Calculated properties

SnWS3Se(110) surface (Imm2, no. 44), 15.3 Å film by HSE12s => electron work function 5.73 eV
SnMnSe4 (P2/m, no. 10), two-dimensional crystal, 1 layer by rVV10 => electron work function 5.68 eV
Ga2InAu4(10-11) surface (R-3m, no. 166), 7.3 Å film by r²SCAN => electron work function 4.60 eV
RhBa2(11-20) surface (P-3m1, no. 164), 4.4 Å film by HSE => electron work function 1.98 eV
Hf2PSe(11-20) surface (R3m, no. 160), 3.6 Å film by r²SCAN+rVV10 => electron work function 4.21 eV
AuBaO2(110) surface (C2/m, no. 12), 14.7 Å film by r²SCAN => electron work function 5.37 eV
CoRh(110) surface (I4_1/amd, no. 141), 6.4 Å film by r²SCAN+rVV10 => electron work function 4.68 eV
MoCo5 (P-62m), (10-10) surface, 7.5 Å film by GGA-PBEsol => electron work function 4.67 eV
AlAg3(11-20) surface (P-6m2, no. 187), 8.7 Å film by AM05 (remark: doubtful) => electron work function 4.04 eV
Ti3CN2(010) surface (Cmcm, no. 63), 12.7 Å film by r²SCAN => electron work function 3.31 eV
Co2ZnSi, (110) film, about 11 Å thick (on the ordered crystal's own axes) by rev-vdW-DF2 => electron work function 5.03 eV
Ru3TiP2(010) surface (Pmc2_1, no. 26), 20.4 Å film by LDA => electron work function 3.91 eV
titanium monofluoride (TiF) (R-3m, no. 166), two-dimensional crystal, 2 layers by HSE06+D3(BJ) => electron work function 3.79 eV
FeSbSe(010) surface (P2_1/c, no. 14), 9.0 Å film by r²SCAN+rVV10 => electron work function 4.75 eV
BiSnAuPd(11-20) surface (P3m1, no. 156), 4.3 Å film by GGA-PBEsol => electron work function 3.96 eV
WV(101) surface (P4/nmm, no. 129), 8.2 Å film by rev-vdW-DF2 => electron work function 4.38 eV
V2TiN(100) surface (P4/nmm, no. 129), 9.0 Å film by rev-vdW-DF2 => electron work function 3.80 eV
VTi2WC4(11-20) surface (R3m, no. 160), 4.5 Å film by r²SCAN+SOC => electron work function 4.22 eV
Y2SbTe (P4/mmm), (110) surface, 9.2 Å film by GGA-PBEsol (remark: doubtful) => electron work function 3.32 eV
TiZr2HfTe8 (P2/m, no. 10), two-dimensional crystal, 1 layer by MVS => electron work function 5.09 eV
Co5ZrHf4(101) surface (P4/mmm, no. 123), 9.2 Å film by HISS => electron work function 3.93 eV
Mn5Nb4Ta(101) surface (P4/mmm, no. 123), 11.9 Å film by r²SCAN => electron work function 3.77 eV
CuGe3As4 (Pmn21), (010) surface, 13.3 Å film by HSE => electron work function 4.97 eV
Al4PtGe, (101) surface slab, about 14 Å thick (on the ordered crystal's own axes), with Tl for the outermost Al by GGA-PBEsol => electron work function 3.89 eV